{"compound": "SiH₂Cl adsorbed on the Si-terminated TaSi₂(101̄2) surface pre-covered by 17.7 Ta nm⁻²", "system": "1.53 nm² cell", "method": "rev-vdW-DF2", "remark": "an adsorbed state may be short-lived; the layer has a lower arrangement that the search missed", "total net Bader charge summed over the adsorbate atoms [e]": -1.11, "adsorption-induced work function change [eV]": 0.35, "highest-frequency harmonic mode of the adsorbate [cm-1]": 1275}
{"compound": "CoCp2 adsorbed on bare Mo(110)", "system": "coverage 0.89 per nm², intact", "method": "r2SCAN+rVV10", "remark": "partly dissociated, with a bond stretched by over 18%", "q_ads (Bader, net) [e]": -2.07, "work function change upon adsorption [eV]": -1.06}
{"compound": "Ir(CH₂CHCH₂)₂(CH₂CHCH)* on Ir(100)", "method": "rev-vdW-DF2", "total net Bader charge summed over the adsorbate atoms [e]": -0.20, "ΔΦ_ads at an area of 1.86 nm² per adsorbate [eV]": -0.83, "highest-frequency harmonic mode of the adsorbate [cm-1]": 3088}
{"compound": "adsorbed XeF₂ on clean GaN(101̄0)", "system": "coverage 1.01 per nm², intact", "method": "r2SCAN+rVV10", "remark": "at best metastable, as a reacted form is lower in r2SCAN+rVV10", "q_ads (Bader, net) [e]": -0.16, "adsorption-induced change in vacuum level, ΔE_vac [eV]": -0.24}
{"compound": "CH₃CH₂O* on dmpd-precovered Ru(0001) (1.3 dmpd/nm²)", "system": "1.59 nm² cell, dmpd: 2,4-dimethylpentadienyl", "method": "rev-vdW-DF2", "total net Bader charge summed over the adsorbate atoms [e]": -0.51, "adsorption-induced work function change [eV]": -0.24, "highest-frequency harmonic mode of the adsorbate [cm-1]": 3001}
{"compound": "SiH2I adsorbed on Si-terminated MnP-type RhSi(011) (axes b < a < c) precovered with 4.4 PF3 per nm²", "system": "1.58 nm² cell", "method": "rev-vdW-DF2", "total net Bader charge summed over the adsorbate atoms [e]": -0.05, "adsorption-induced work function change [eV]": -0.07, "highest-frequency harmonic mode of the adsorbate [cm-1]": 2078}
{"compound": "AlCl₂* on Rh(100)", "method": "rev-vdW-DF2", "remark": "some starts fell apart, so it may be short-lived", "total net Bader charge summed over the adsorbate atoms [e]": 0.64, "ΔΦ_ads at an area of 1.16 nm² per adsorbate [eV]": 0.44, "highest-frequency harmonic mode of the adsorbate [cm-1]": 506}
{"compound": "AlH(CH₃)* on Al/Sc-terminated Al₃Sc(111) with Sc* preadsorbed at 10.3 nm⁻²", "system": "1.16 nm² cell", "method": "rev-vdW-DF2", "remark": "an adsorbed state may be short-lived", "total net Bader charge summed over the adsorbate atoms [e]": -1.55, "adsorption-induced work function change [eV]": -0.12, "highest-frequency harmonic mode of the adsorbate [cm-1]": 3001}
{"compound": "CoCp(CO)2 adsorbed on 4H-SiC(0001), with one H on each top Si atom", "system": "coverage 1.02 per nm², intact", "method": "r2SCAN+rVV10", "q_ads (Bader, net) [e]": -0.01, "adsorption-induced change in vacuum level, ΔE_vac [eV]": -0.40}
{"compound": "H(ads) on Al₃Ta(110) (Al termination, N(CH₃)₂ precoverage 3.6 nm⁻²)", "system": "1.4 nm² cell", "method": "rev-vdW-DF2", "total net Bader charge summed over the adsorbate atoms [e]": -0.66, "adsorption-induced work function change [eV]": -0.05, "highest-frequency harmonic mode of the adsorbate [cm-1]": 1689}
{"compound": "CHCHC adsorbed on Si-terminated Mo5Si3(110)", "method": "rev-vdW-DF2", "total net Bader charge summed over the adsorbate atoms [e]": -1.96, "ΔΦ_ads at an area of 1.01 nm² per adsorbate [eV]": -0.40, "highest-frequency harmonic mode of the adsorbate [cm-1]": 2998}
{"compound": "SiH3 adsorbed on Ni-terminated δ-Ni2Si(100) (axes b < a < c) precovered with 22.9 Ni per nm²", "system": "1.05 nm² cell", "method": "rev-vdW-DF2", "total net Bader charge summed over the adsorbate atoms [e]": 0.17, "adsorption-induced work function change [eV]": 0.05, "highest-frequency harmonic mode of the adsorbate [cm-1]": 2125}
{"compound": "CH3N(CH)CH2CH2N(CH3)CH3 adsorbed on Al-terminated Ni2Al3(10-11)", "method": "rev-vdW-DF2", "total net Bader charge summed over the adsorbate atoms [e]": -1.63, "ΔΦ_ads at an area of 1.21 nm² per adsorbate [eV]": -1.08, "highest-frequency harmonic mode of the adsorbate [cm-1]": 3035}
{"compound": "SiH2(NEt2)2 adsorbed on Ge(100)-(2×1), with one Cl on each dimer atom", "system": "coverage 0.39 per nm², intact", "method": "r2SCAN+rVV10", "q_ads (Bader, net) [e]": 0.06, "adsorption-induced change in vacuum level, ΔE_vac [eV]": -0.24}
{"compound": "CCHCH₂CHCCH₂CH₂CO* on Pt(111)", "method": "rev-vdW-DF2", "total net Bader charge summed over the adsorbate atoms [e]": -0.18, "ΔΦ_ads at an area of 1.29 nm² per adsorbate [eV]": -1.09, "highest-frequency harmonic mode of the adsorbate [cm-1]": 3025}
{"compound": "adsorbed H₂ on the Al-terminated γ-phase TiAl(110) slab with a preadsorbed H coverage of 8.8 nm⁻²", "system": "1.37 nm² cell", "method": "rev-vdW-DF2", "total net Bader charge summed over the adsorbate atoms [e]": -0.01, "adsorption-induced work function change [eV]": 0.30, "highest-frequency harmonic mode of the adsorbate [cm-1]": 4268}
{"compound": "Al(CH₃) adsorbed on (110)-oriented, Al/Ir-terminated IrAl after predeposition of 9.8 Al atoms per nm²", "system": "1.02 nm² cell", "method": "rev-vdW-DF2", "remark": "an adsorbed state may be short-lived; the search may have missed a lower arrangement of the layer", "total net Bader charge summed over the adsorbate atoms [e]": 1.13, "adsorption-induced work function change [eV]": -0.03, "highest-frequency harmonic mode of the adsorbate [cm-1]": 3004}
{"compound": "CHC/D0_23-ZrAl₃(110) (Al-terminated)", "method": "rev-vdW-DF2", "total net Bader charge summed over the adsorbate atoms [e]": -2.71, "ΔΦ_ads at an area of 1.47 nm² per adsorbate [eV]": -0.11, "highest-frequency harmonic mode of the adsorbate [cm-1]": 2959}
{"compound": "Hf(N(CH3)2)(NH2)Cp adsorbed on Hf/N-terminated HfN(100)", "method": "rev-vdW-DF2", "total net Bader charge summed over the adsorbate atoms [e]": -0.38, "ΔΦ_ads at an area of 1.54 nm² per adsorbate [eV]": -0.15, "highest-frequency harmonic mode of the adsorbate [cm-1]": 3405}
{"compound": "SiHI2 adsorbed on Si-terminated IrSi(011) (axes b < a < c) precovered with 2.5 CH2CHCH2 per nm²", "system": "1.57 nm² cell", "method": "rev-vdW-DF2", "remark": "the layer rearranges into a higher form than its reference, and a lower one may exist", "total net Bader charge summed over the adsorbate atoms [e]": 0.35, "adsorption-induced work function change [eV]": 0.18, "highest-frequency harmonic mode of the adsorbate [cm-1]": 1498}
{"compound": "CH₃N(CH)CH₃ adsorbate on Al/Cu-terminated θ-phase CuAl₂(101)", "method": "rev-vdW-DF2", "total net Bader charge summed over the adsorbate atoms [e]": -1.14, "ΔΦ_ads at an area of 1.41 nm² per adsorbate [eV]": -0.58, "highest-frequency harmonic mode of the adsorbate [cm-1]": 3019}
{"compound": "SiH2(NEt2)2 adsorbed on Si0.5Ge0.5(100), with OH on each dimer's Si and H on its Ge, on alternate sides of the row", "system": "coverage 0.41 per nm², intact", "method": "r2SCAN+rVV10", "remark": "one random arrangement of the alloy", "q_ads (Bader, net) [e]": 0.07, "adsorption-induced change in vacuum level, ΔE_vac [eV]": -0.35}
{"compound": "O3 adsorbed on hydroxylated α-Al2O3(1-102), with 4.1 terminal OH and 4.1 bridging OH per nm²", "system": "coverage 0.82 per nm², intact", "method": "r2SCAN+rVV10", "q_ads (Bader, net) [e]": -0.28, "adsorption-induced change in vacuum level, ΔE_vac [eV]": 0.03}
{"compound": "SiH₂CH₃ adsorbed at 2.4 (CH₃)₃CN nm⁻² precoverage on the Si-terminated tetragonal MoSi₂(112) surface", "system": "1.65 nm² cell", "method": "rev-vdW-DF2", "total net Bader charge summed over the adsorbate atoms [e]": -0.07, "adsorption-induced work function change [eV]": 0.00, "highest-frequency harmonic mode of the adsorbate [cm-1]": 3057}
{"compound": "Ru(CO)4 adsorbed on Al-terminated RuAl(100) precovered with 7.4 CO per nm²", "system": "1.07 nm² cell", "method": "rev-vdW-DF2", "remark": "an adsorbed state may be short-lived", "total net Bader charge summed over the adsorbate atoms [e]": -1.62, "adsorption-induced work function change [eV]": 0.74, "highest-frequency harmonic mode of the adsorbate [cm-1]": 2002}
{"compound": "SiF3 adsorbed on Si-terminated tetragonal WSi2(112) precovered with 9.6 F per nm²", "system": "1.24 nm² cell", "method": "rev-vdW-DF2", "remark": "the surface itself rearranges; the layer rearranges into a higher form than its reference, and a lower one may exist; an adsorbed state may be short-lived; may include a further rebuilding of the surface", "total net Bader charge summed over the adsorbate atoms [e]": -0.03, "adsorption-induced work function change [eV]": 0.20, "highest-frequency harmonic mode of the adsorbate [cm-1]": 935}
{"compound": "SiCl₄ adsorbed on the CO-precovered Si-terminated CoSi₂(111) surface (3.6 CO/nm²)", "system": "1.12 nm² cell", "method": "rev-vdW-DF2", "total net Bader charge summed over the adsorbate atoms [e]": 0.00, "adsorption-induced work function change [eV]": -0.28, "highest-frequency harmonic mode of the adsorbate [cm-1]": 597}
{"compound": "Ni(Me-amd) adsorbed on Si-terminated NiSi2(111) precovered with 15.6 Si per nm²", "system": "1.15 nm² cell, Me-amd: N,N'-dimethylacetamidinate", "method": "rev-vdW-DF2", "remark": "the surface itself rearranges; the layer rearranges into a lower form than its reference", "total net Bader charge summed over the adsorbate atoms [e]": -0.71, "adsorption-induced work function change [eV]": -1.46, "highest-frequency harmonic mode of the adsorbate [cm-1]": 3066}
{"compound": "CF3COOH adsorbed on bare monoclinic ZrO2(-111)", "system": "coverage 0.75 per nm², intact", "method": "r2SCAN+rVV10", "remark": "at best metastable, as a reacted form is lower in r2SCAN+rVV10; a bond of the surface opens", "q_ads (Bader, net) [e]": -0.17, "adsorption-induced change in vacuum level, ΔE_vac [eV]": 0.45}
{"compound": "SiH₂CH₃ on Co/Si-terminated CoSi(100) with 6.8 preadsorbed CH₃ per nm²", "system": "1.17 nm² cell", "method": "rev-vdW-DF2", "remark": "the layer rearranges into a higher form than its reference, and a lower one may exist", "total net Bader charge summed over the adsorbate atoms [e]": 0.09, "adsorption-induced work function change [eV]": -0.02, "highest-frequency harmonic mode of the adsorbate [cm-1]": 3036}
{"compound": "CHF₃ on the hydroxylated (111) surface of cubic bixbyite In₂O₃, 3.4 bridging OH nm⁻²", "system": "coverage 0.56 per nm², intact", "method": "r2SCAN+rVV10", "q_ads (Bader, net) [e]": -0.04, "adsorption-induced change in vacuum level, ΔE_vac [eV]": 0.30}
{"compound": "SiF₄ on anatase TiO₂(101) fluorinated to 5.2 nm⁻² terminal F plus 5.2 nm⁻² bridging F", "system": "coverage 0.86 per nm², intact", "method": "r2SCAN+rVV10", "q_ads (Bader, net) [e]": 0.00, "adsorption-induced change in vacuum level, ΔE_vac [eV]": -0.01}